crystal  symmetry  case  functional  remark  equilibrium activation energy Q for diffusion via Ru vacancies in the Ru-rich limit, measured from its lowest-energy site [eV]  Q (V_Al mechanism, equilibrium, Ru-rich, from the most stable site) [eV]  Q (V_Ru mechanism, equilibrium, Al-rich, from the most stable site) [eV]  equilibrium activation energy Q for diffusion via Al vacancies in the Al-rich limit, measured from its lowest-energy site [eV]
Ru2Al3  #139  Pd impurity, chemical-potential range limited by precipitation of the pure elements or by vacancies forming spontaneously, without other compounds as competing phases  PBEsol on r2SCAN geometries  the same calculation in r2SCAN missed its lab check; this route is in doubt  5.57  3.73  3.89  7.65